First-principles data

Crystal  Symmetry  System  Functional  Remark  Result
one Br atom on suspended monolayer hexagonal BN with a hexavacancy of one ring  -  -  r²SCAN+rVV10  barely checked against measurements  E$_{ads}$ at the preferred site (vs. isolated atom, > 0 if bound) 3.47 eV; deepest-site binding energy relative to ½ Br$_2$ (negative if favourable) -2.32 eV; change in adsorption energy from the pristine sheet to the deepest site, negative if more strongly bound -2.95 eV
Zn interface diffusion at the Mo(110) ∥ β-Si$_3$N$_4$(0001) CSL interface  -  15:2 surface unit cells, twist angle 19.5°, in-plane strain in Si$_3$N$_4$ of 3.6% and 1.5%  PBEsol  the same calculation in r2SCAN missed its lab check; an idealized interface  migration barrier of the Zn_Mo–V_Mo complex in the [-111] direction 2.98 eV; migration barrier of the Zn_Mo–V_Mo complex in the [1-12] direction 2.98 eV; diffusion barrier of the Zn interstitial or interstitialcy along [-111] 3.18 eV; diffusion barrier of the Zn interstitial or interstitialcy along [1-12] 3.18 eV
α-Al$_2$O$_3$  R-3c, #167  $\mathrm{Hf_{Al}}$–$\mathrm{V_{O}}$ pair, energetically preferred configuration in each charge state  r2SCAN  the supercell may bias an open shell's anisotropy; not checked against measurements  P$_{min}$ (q = 0), lowest principal value of the elastic dipole tensor P$_{ij}$ (P > 0 for expansion) 8.2 eV; P$_2$ (q = 0), elastic dipole tensor eigenvalue with P$_1$ ≤ P$_2$ ≤ P$_3$ (positive for expansion) 11.5 eV; maximum eigenvalue of the elastic dipole tensor P$_{ij}$ for q = 0 (positive = expansive) 16.1 eV
bare buckled-dimer Si(100)-p(2×2) + Br (5.1 nm⁻²)  -  recoil ejection of SiBr from the surface, SiBr recoiling as a unit along the outward normal, bound to the surface by 3 Si–Si bonds, its Si initially 2.10 Å below the uppermost atom, 1.18 nm² supercell at 0 K  r²SCAN+rVV10 on r²SCAN geometries  the same calculation in r2SCAN missed its lab check on differences between elements' cohesive energies  ΔE for removal of neutral SiBr to infinity (all atoms frozen) 6.38 eV
Sb$_2$Te$_3$  -  struck Te lattice atom, tetradymite, 3 Sb neighbours, 140 atoms, 0 K, r2SCAN+rVV10 lattice, kick ~3° from a bond line, directed toward the bonded atom, 3° off the nearest bond, θ = 53° from c, impact parameter 0.2 Å at the Sb atom 3.0 Å downstream  r²SCAN molecular dynamics  -  highest kinetic energy reached by any atom except the primary knock-on atom after a recoil of 6.91 eV 4.3 eV; highest kinetic energy reached by any atom except the primary knock-on atom after a recoil of 11.9 eV 8.0 eV; highest kinetic energy reached by any atom except the primary knock-on atom after a recoil of 17.2 eV 12.3 eV; highest kinetic energy reached by any atom except the primary knock-on atom after a recoil of 20.6 eV 15.1 eV; highest kinetic energy reached by any atom except the primary knock-on atom after a recoil of 24.8 eV 18.6 eV; highest kinetic energy reached by any atom except the primary knock-on atom after a recoil of 29.7 eV 22.7 eV
Co(0001) (clean surface)  -  ordered monolayer of the thiol C11H22S (R-SH → RS* + ½ H2, R = undec-10-enyl), 3.81 molecules/nm², 1 per cell  optB88-vdW on rev-vdW-DF2 geometries  this kind of calculation missed its lab check; such changes were mostly too negative; noisy by about 0.05 eV  overlayer-induced change in work function ΔW -1.60 eV
SiH$_3$Cl on Si-terminated TaSi$_2$(10-12) with 7.9 preadsorbed CH$_3$O per nm²  -  supercell area of 1.53 nm²  r²SCAN+rVV10//rev-vdW-DF2  the same calculation in rev-vdW-DF2 missed its lab check on clean surfaces; the surface itself rearranges; an adsorbed state may be short-lived; it may split as it lands; the layer has a lower arrangement that the search missed; the search may have missed a lower arrangement of the layer; may include a further rebuilding of the surface  surface binding energy of the adsorbate, E$_b$ (negative if bound) -0.80 eV; ΔΔE_ads vs. clean surface (positive = weaker binding) 0.23 eV
reactant complex of the gas-phase ligand exchange Rh(MeCp)(chd) + AlCl3 → Rh(chd)Cl + Al(MeCp)Cl2  -  singlet; chd: 1,3-cyclohexadiene  ωB97M-V//ωB97X-D3(BJ)  not checked against measurements  enthalpy change from the free reactants at 298 K -79.8 kJ/mol